Computed values

With r2SCAN+rVV10, we obtain for the reaction HfCl4 → HfCl3* + Cl* (dissociative adsorption) on bare monoclinic ZrO<sub>2</sub>(-111) (1.33 nm² simulation cell) a Bader charge of the reacting Zr atom at the transition state of 2.70 e, a Bader charge of the reacting O atom at the transition state of -1.28 e, a Bader charge of the reacting Hf atom at the transition state of 2.55 e and a Bader charge of the reacting Cl atom at the transition state of -0.70 e.